DFT results

Crystal	Space group	System	Functional	Result
ZrTaC2	P-6m2	on the lattice of ZrWC2	DFT (PBEsol)	average nearest-neighbor distance 2.219 Å; ⟨d$_{NN}$⟩ (Ta site, 6-fold coordination) 2.198 Å
Pt$_{2}$Si (diplatinum silicide)	I4/mmm	+1.12% shear deformation between [100] and [001]	DFT (PBEsol)	average nearest-neighbor distance 2.452 Å; shortest Pt–neighbor distance in the first coordination shell 2.452 Å; longest Pt–neighbour distance in the first coordination sphere 2.970 Å
tetragonal barium dioxide	-	+4.5% shear deformation between [110] and [001]	DFT (r2SCAN)	average nearest-neighbor distance 1.890 Å; longest Ba–neighbour distance in the first coordination sphere 2.797 Å
NbVC$_{2}$	P3m1	cell parameters taken from NbSiC$_{2}$	DFT (PBEsol)	average nearest-neighbor distance 1.964 Å; ⟨d$_{NN}$⟩ (V site, 4-fold coordination) 1.943 Å
ordered Cd$_{0.5}$Zn$_{0.5}$O	I4$_{1}$/amd	cell parameters taken from MgZnO$_{2}$	DFT (r2SCAN)	average nearest-neighbor distance 2.001 Å; ⟨d$_{NN}$⟩ (Cd site, 6-fold coordination) 2.180 Å
YAs (yttrium monoarsenide)	Fm$\bar{3}$m	cell parameters taken from YSb	DFT (PBEsol)	average nearest-neighbor distance 3.058 Å; ⟨d$_{NN}$⟩ (As site, 6-fold coordination) 3.058 Å
wurtzite aluminium nitride	P6$_{3}$mc	under biaxial strain of +1% in the (10$\bar{1}$0) plane, other dimensions fixed	DFT (PBEsol)	average nearest-neighbor distance 1.902 Å; shortest N–neighbor distance in the first coordination shell 1.902 Å; longest N–neighbour distance in the first coordination sphere 1.919 Å
ScAuO2	P63/mmc	on the lattice of ScAgO2	DFT (PBEsol)	average nearest-neighbor distance 2.062 Å; ⟨d$_{NN}$⟩ (Au site, 2-fold coordination) 2.046 Å
hcp osmium	-	+1.5% shear deformation between [0001] and [1$\bar{1}$00]	DFT (PBEsol)	average nearest-neighbor distance 2.650 Å; shortest Os–neighbor distance in the first coordination shell 2.650 Å; longest Os–neighbour distance in the first coordination sphere 2.728 Å
chalcopyrite NaPN2	I-42d	+4.5% biaxial strain in the (001) plane, other dimensions held	DFT (PBEsol)	average nearest-neighbor distance 1.893 Å; shortest P–neighbor distance in the first coordination shell 1.672 Å; longest P–neighbour distance in the first coordination sphere 1.672 Å
rock-salt barium monotelluride	Fm$\bar{3}$m	under biaxial strain of +2% in the (001) plane, other dimensions fixed	DFT (PBEsol)	average nearest-neighbor distance 3.474 Å; shortest Ba–neighbor distance in the first coordination shell 3.474 Å; longest Ba–neighbour distance in the first coordination sphere 3.543 Å
MgZn$_{2}$O$_{3}$	P3m1	+1.5% [0001] uniaxial strain, lateral dimensions fixed	DFT (PBEsol)	average nearest-neighbor distance 1.978 Å; shortest Mg–neighbor distance in the first coordination shell 1.970 Å; longest Mg–neighbour distance in the first coordination sphere 1.992 Å